First-principles data

ωB97M-V//ωB97X-D3(BJ) gives gaseous NbEtCl4 (name: tetrachloro(ethyl)niobium) (remark: not checked against measurements) a first vertical ionization energy of 10.16 eV, an adiabatic IE of 8.73 eV, a vertical electron affinity (VEA) of 2.47 eV, an adiabatic electron affinity (EA_a) of 2.90 eV and an anion vertical detachment energy of 3.13 eV.

ωB97M-V//ωB97X-D3(BJ) gives gaseous Fe(CO)3(OH2) (name: aquatricarbonyliron) (remark: not checked against measurements) a first vertical ionization energy of 6.99 eV and a vertical electron affinity (VEA) of 0.26 eV.

ωB97M-V//ωB97X-D3(BJ) gives gaseous HfCl4(NHMe2) (name: tetrachloro(dimethylamine)hafnium) (remark: not checked against measurements) a first vertical ionization energy of 10.88 eV, an adiabatic ionisation potential (AIP) for forming the cation as weakly bound fragments of 8.97 eV, a vertical electron affinity (VEA) of 0.32 eV, an adiabatic electron affinity (EA_a) of 0.77 eV and an anion vertical detachment energy of 1.56 eV.

PBE0-D3(BJ)//ωB97X-D3(BJ) predicts that gaseous MoF4(OH) (name: tetrafluoro(hydroxo)molybdenum) (remark: not checked against measurements) has a first vertical ionization energy of 10.09 eV, a vertical electron affinity (VEA) of 2.20 eV, an adiabatic electron affinity (EA_a) of 2.83 eV and an anion vertical detachment energy of 3.45 eV.